DFT results

| Crystal | Symmetry | System | Theory | Remark | Energy relative to the P63/mmc structure [meV/atom] |
|---|---|---|---|---|---|
| Na2O | Pnma | - | MACE-MPA-0 (machine-learned potential) | - | -97.49 |
| fcc Ag | - | - | EAM (force field) | - | -0.74 |
| zincblende HfN | - | - | LDA | doubtful: it includes the strain energy of another functional's geometry | 350.4 |
| gamma-CK2O3 | - | - | PBEsol | - | -10.74 |
| FeS | Pnma | - | PET-OMat-S (machine-learned potential) | - | -54.99 |
| CuSn3 | C2/m | - | r2SCAN | doubtful: it includes the strain energy of another functional's geometry | -77.65 |
| GaS | R-3m | - | PBE | doubtful: it includes the strain energy of another functional's geometry | 4.61 |
| 6H-CGe | P63mc | P63mc starting geometry | LDA | - | -557.4 |